First-principles data

We ran r2SCAN+rVV10 on CoPSe [Pbca, orthorhombic] and found that its volume is 14.6 Å³/atom.